When Cu9In2Ge (space group No. 139) (I4/mmm order with 56% unlike pairs) is calculated with DFT (r2SCAN), the formation enthalpy is 0.0 eV per atom.

We ran PET-OMat-S (machine-learned potential) on Sc5As4Te (space group Immm) and found that its formation enthalpy is -1.3 eV per atom.

We ran DFT (r2SCAN) on Ti2MnPt2CuAl2 (space group No. 115) and found that its formation enthalpy is -0.7 eV per atom.

We ran DFT-LDA on NaClF6 (space group No. 166) and found that its formation enthalpy is -1.4 eV per atom.

When TaCl3Br (space group C2/m) is calculated with HSE06+D3(BJ), the formation enthalpy is -1.4 eV per atom.

We ran DFT (PBEsol) on Mg6Zr3Sc5 (space group No. 38) (Amm2 order with 62% unlike pairs) and found that its formation enthalpy is 0.0 eV per atom.

We ran DFT (r2SCAN) on ordered Y2Te0.75Se0.25 (space group No. 38) and found that its formation enthalpy is -1.0 eV per atom.

When TaW2C2 (space group No. 166) is calculated with optPBE-vdW, the formation enthalpy is -0.3 eV per atom.